Task: estimate the PET-MAD-S 1.6+D3(BJ) (machine-learned potential) result for a free-standing 2D crystal of Bi2 Se1 Te2 (R3m) (2 layers thick).
Answer: cleavage energy 0.36 J/m2

Task: estimate the LDA result for a free-standing 2D crystal of Bi1 S3 Sb3 Te3 (Cm) (2 layers thick).
Answer: cleavage energy 0.41 J/m2

Task: estimate the PBE+D3(BJ) result for a sheet of Bi2Te3 (R-3m) (2 layers).
Answer: cleavage energy 0.46 J/m2

Q: What does PBE+D3(BJ) give for a free-standing 2D crystal of β-ZrNBr (layer count 1)?
A: The cleavage energy is 0.31 J/m2.